DFT results

FeSi3 [#2]
functional: DFT-r2SCAN
remark: the magnetic order is undecided
largest atom-resolved magnetic moment: 0.71 Bohr magnetons
saturation magnetic polarisation Js: 0.04 T
magnitude of the spin polarization at the Fermi level: 45 %
energy gain of the FM state over the most stable alternative spin configuration: -1 meV per magnetic atom

V2NiCuSi2 [#26]
functional: DFT-r2SCAN
largest atom-resolved magnetic moment: 1.21 Bohr magnetons
saturation magnetic polarisation Js: 0.00 T
magnitude of the spin polarization at the Fermi level: 0.00 %

CaFeScO4 [#62]
functional: r2SCAN+U
largest atom-resolved magnetic moment: 3.98 Bohr magnetons
saturation magnetic polarisation Js: 0.00 T
energy gain of the FM state over the most stable alternative spin configuration: -1 meV per magnetic atom

Mn7OsIr2Ga2 [#119]
functional: DFT-r2SCAN
largest atom-resolved magnetic moment: 3.75 Bohr magnetons
saturation magnetic polarisation Js: 0.25 T
magnitude of the spin polarization at the Fermi level: 22 %
energy gain of the FM state over the most stable alternative spin configuration: -232 meV per magnetic atom

Mo3Mn2Ru4Zn2Al [#139]
functional: DFT-r2SCAN
remark: the magnetic order is undecided
largest atom-resolved magnetic moment: 3.00 Bohr magnetons
saturation magnetic polarisation Js: 0.21 T
magnitude of the spin polarization at the Fermi level: 35 %
energy gain of the FM state over the most stable alternative spin configuration: 2 meV per magnetic atom

Fe3Cu5 [C2/m]
functional: DFT-r2SCAN
remark: the magnetic order is undecided
largest atom-resolved magnetic moment: 2.86 Bohr magnetons
saturation magnetic polarisation Js: 0.00 T
magnitude of the spin polarization at the Fermi level: 0.00 %
energy gain of the FM state over the most stable alternative spin configuration: 0.0 meV per magnetic atom

CaMg8Tc(CN2)10 [P-3m1]
functional: DFT-r2SCAN
remark: the magnetic order is undecided
largest atom-resolved magnetic moment: 0.79 Bohr magnetons
saturation magnetic polarisation Js: 0.03 T
magnitude of the spin polarization at the Fermi level: 89 %
energy gain of the FM state over the most stable alternative spin configuration: 0.0 meV per magnetic atom

ScTi3Fe4Sn4 [#6]
functional: DFT-r2SCAN
largest atom-resolved magnetic moment: 2.67 Bohr magnetons
saturation magnetic polarisation Js: 0.01 T
magnitude of the spin polarization at the Fermi level: 2 %
energy gain of the FM state over the most stable alternative spin configuration: -74.6 meV per magnetic atom